Computed values

DFT-r2SCAN gives BaSc4Au3Ge (P4/nmm) a net magnetization of 0.00 μB/atom.

DFT-r2SCAN gives Ca3O8V2 (C2/m) a net magnetization of 0.00 μB/atom.

DFT-r2SCAN predicts that PbThI6 (P-31c) has a net magnetization of 0.00 μB/atom.

DFT-r2SCAN predicts that AlNb4SiSn2 (I4/mcm) has a net magnetization of 0.00 μB/atom.

DFT-r2SCAN gives BaAl2Ge2 (I4/mmm) a net magnetization of 0.00 μB/atom.

DFT-r2SCAN predicts that CaHf11N16Rb2 (P-3m1) has a net magnetization of 0.00 μB/atom.

DFT-r2SCAN predicts that Al6LaNdTh (P6mm) (remark: 4f moments left out) has a net magnetization of 0.00 μB/atom.

DFT-r2SCAN gives AcGaGe (I-4m2) a net magnetization of 0.00 μB/atom.

DFT-r2SCAN predicts that Eu2F2N (P3m1) has a net magnetization of 2.60 μB/atom.

DFT-r2SCAN gives FeRuP (Pnma) a net magnetization of 0.00 μB/atom.

r2SCAN+rVV10 predicts that BaBeS2 (C2/c) has a net magnetization of 0.00 μB/atom.

DFT-r2SCAN predicts that NpO4Y (R-3m) has a net magnetization of 0.00 μB/atom.

DFT-r2SCAN predicts that NaBaScSi2O7 (P21/m) has a net magnetization of 0.00 μB/atom.

r2SCAN+rVV10 gives AuBiRa (P-6m2) a net magnetization of 0.00 μB/atom.

r2SCAN+rVV10 gives Ba2Ga2IrPt (P21/m) a net magnetization of 0.00 μB/atom.

DFT-r2SCAN predicts that MgPd2Zn (Fm-3m) has a net magnetization of 0.00 μB/atom.

DFT-r2SCAN gives InGaS3 (Cc) a net magnetization of 0.00 μB/atom.

DFT-r2SCAN predicts that L12 Fe3Ga (Pm-3m) has a net magnetization of 1.82 μB/atom.

DFT-r2SCAN predicts that Cu3O19Ta7 (P63/m) has a net magnetization of 0.00 μB/atom.

DFT-r2SCAN gives semi-Heusler CuMnSb a net magnetization of 0.00 μB/atom.

DFT-PBE gives Cu2ZnZr (Fm-3m) a net magnetization of 0.00 μB/atom.

DFT-PBE gives ReSi2 (I4/mmm) a net magnetization of 0.00 μB/atom.

r2SCAN+rVV10 predicts that SrRh2Sb2 (I4/mmm) has a net magnetization of 0.19 μB/atom.

DFT-r2SCAN predicts that CaF6Mg2 (Pnma) has a net magnetization of 0.00 μB/atom.